Computed values

At the GGA-PBEsol level, the (11-20) face of Be1 Cs4 P2 [R-3m] (film thickness 12.0 Å) shows a surface formation energy of 0.25 J m-2. At the MN15 level, Rb2PtBr2I4 [I4/mmm] shows a calculated widest gap in the density of states around EF of 2.588 eV and a calculated gap between the highest occupied and lowest unoccupied levels of 2.588 eV. At the HSE level, C at the Zn position (C_Zn) in Te1 Zn1 [P6₄22] (1 of 12 replaced) shows a calculated widest gap in the density of states around EF of 1.088 eV and a calculated gap between the highest occupied and lowest unoccupied levels of 1.088 eV. Experiment gives undoped Te1 Zn1 (cubic, F-43m) a band gap of 2.26 eV (300 K). At the PET-MAD-S 1.6 (machine-learned potential) level, the (110) face of Ag4 Cu1 [P4/mmm] (film thickness 8.0 Å) shows a surface formation energy of 1.10 J m-2. According to rVV10, neutral O in an interstitial position (Oᵢ) in Ca2 I6 Pb1 [P-31m] (27-atom supercell, referenced to the pure elements) has an E_f of -0.75 eV. According to PET-OMat-S (machine-learned potential), Ag4 Fe2 S1 Se7 Sn2 [Pm] (remark: not the ground state) has a mean atomic volume of 26.4 Å³/atom. At the MACE-MPA-0 (machine-learned potential) level, Hf1 Pd2 [I4/mmm] shows a mean atomic volume of 17.4 Å³/atom. At the mBEEF level, the neutral Au vacancy (V_Au) in Au1 In2 Na3 [Fd-3m] (supercell of 24 atoms) shows a near-Fermi-level density of states (DOS, window half-width ≈ 0.4 eV) of 0.348 states/eV per atom. According to GGA-PBEsol, the (0001) face of Cl3 Pu1 [P6₃/m] (film thickness 10.4 Å) (remark: doubtful) has a calculated VBM–CBM gap of 0.00 eV. At the LDA level, the (001) face of As1 Ir1 Te1 [P2₁/c] (film thickness 12.4 Å) shows an ionization energy of 4.99 eV. At the GGA-PBEsol level, Sc at the Zr position (Sc_Zr) (next to 3 S and 3 Se) in a sheet of S3 Se3 Ti1 Zr2 (1 of 6 replaced) (remark: doubtful) shows an energy of substitution of -0.03 eV. At the r²SCAN level, the (100) face of Au1 I6 Tl1 [C2/m] (film thickness 21.6 Å) shows a nearest-neighbor distance averaged over all atoms of 2.814 Å, a film thickness (nucleus to nucleus) of 20.07 Å and a shortest interatomic distance of 2.579 Å.